We ran r2SCAN on monoclinic TaCa7Si2N9 in #11 and found that its shear modulus is 67.3 GPa, its Young's modulus is 167 GPa, its Poisson ratio is 0.24, its density is 4.01 g/cm³, its hydrostatic bulk modulus is 108 GPa and its universal anisotropy index is 0.35.

We ran r2SCAN on tetragonal AuIr2Ti2 in #127 and found that its formation energy is -0.73 eV/atom.

When orthorhombic Sn3GaMg4 in #25 is calculated with r2SCAN, the mean Bader basin volume (Mg) is 7.9 Å³, the mean Bader basin volume (Ga) is 34.5 Å³ and the mean Bader basin volume (Sn) is 41.5 Å³.

We ran r2SCAN on monoclinic InSc3Se in #11 and found that its net magnetic moment is 0.00 μB/atom.